Simulation summary

According to LAK on r²SCAN geometries, an O atom (bonded to 4 In; 3.57 Å from the defect) at an O vacancy holding one H (charge -1; as H on metal; the missing O was bonded to 1 In and 2 Zn; nearest metals Zn at 1.2 Å, In at 1.9 Å, Zn at 2.1 Å, Ga at 3.1 Å and Zn at 3.7 Å) in amorphous InGaZnO4 of low density (5.53 g/cm³) (remark: such values missed their lab check; a learned potential made the glass; metals trap two of the electrons, and in HSE06 such forms are almost never as stable as charge +1; includes a lasting rearrangement of the glass) has a ¹⁷O QCC (C_Q) of -3.21 MHz.